With r2SCAN+D3(BJ)-ATM, we obtain for CdIn$_2$O$_4$ (cadmium indium oxide) in #141 a calculated width of the largest electronic gap close to E$_F$ of 1.593 eV and a calculated occupied-unoccupied gap of 1.593 eV. Calculations on a substitutional Mn impurity at the Fe site (Mn$_{Fe}$) (site 1 of 2) in FeSi$_2$ (iron disilicide) in #64 (sublattice concentration 1/8) with r²SCAN yield a substitution energy E$_{sub}$ of 0.25 eV. With r²SCAN, we obtain for TiRu$_5$Si$_4$ in #123 an a-axis length of 2.947 angstrom and a c-axis length of 14.69 angstrom. Calculations on a (001)-oriented surface of Fe$_2$PdNi$_6$ in #12 (thickness t = 7.1 Å) with HSE yield a work function of 3.93 eV. Calculations on a substitutional Ni impurity at the Fe site (Ni$_{Fe}$) (3-fold site) in Fe$_5$B$_2$Si in #140 (sublattice concentration 1/20) with DFT-LDA (remark: doubtful: it includes the strain energy of another functional's geometry) yield a substitution energy E$_{sub}$ of 0.07 eV. Calculations on a substitutional Mg impurity at the Al site (Mg$_{Al}$) in 211 MAX phase Nb$_2$AlC (sublattice concentration 1/8) with GGA-PBEsol yield a substitution energy E$_{sub}$ of 1.06 eV. Calculations on a (110)-oriented surface of Bi$_3$InSe$_6$ in #36 (thickness t = 8.9 Å) with HSE yield a mean nearest-neighbor separation of 2.657 angstrom, a slab thickness between the outermost nuclei of 7.992 angstrom and a minimum interatomic distance of 2.554 angstrom. Calculations on a neutral Pd monovacancy (V$_{Pd}$) (next to 11 Pd and 1 Rh) in RhPd$_8$ in #139 (27 atoms per supercell) with r2SCAN+SOC yield an average DOS within approximately ±0.4 eV of the Fermi level of 1.671 states/eV per atom. With r²SCAN, we obtain for a neutral Sc interstitial in ScHfZr6 in Amm2 (32-atom cell) an average DOS within approximately ±0.4 eV of the Fermi level of 0.969 states/eV per atom. With WC, we obtain for the (11-20) surface of RbLaS2 in R-3m (4.3 Å film) a CBM depth below vacuum of 1.34 eV. With BEEF-vdW, we obtain for a (11$\bar{2}$0)-oriented surface of CdHg$_3$Se$_2$Te$_2$ in #160 (thickness t = 11.2 Å) a CBM depth below vacuum of 4.82 eV. Calculations on a substitutional Bi impurity at the Ti site (Bi$_{Ti}$) in L12 titanium trialuminide in #221 (sublattice concentration 1/8) with r2SCAN+SOC yield a substitution energy E$_{sub}$ of 4.79 eV. Calculations on HfSnS$_3$Te in #8 with r2SCAN+D3(BJ) yield an average DOS within approximately ±0.4 eV of the Fermi level of 0.076 states/eV per atom. With PBEsol+D3(BJ), we obtain for a (11$\bar{2}$0)-oriented surface of CdInSbS in #160 (thickness t = 8.8 Å) a CBM depth below vacuum of 3.76 eV. With optB86b-vdW, we obtain for a substitutional Hf impurity at the Y site (Hf$_{Y}$) in YRh$_2$GaSi in #129 (sublattice concentration 1/8) (remark: doubtful: it includes the strain energy of another functional's geometry) a substitution energy E$_{sub}$ of 0.92 eV. Calculations on a neutral Se monovacancy (V$_{Se}$) (site 3 of 4) in CdZnSSe in #160 (48-atom cell, chemical potentials of the pure elements) with MACE-MPA-0 (machine-learned potential) yield a defect formation enthalpy ΔH$_f$ of 1.96 eV.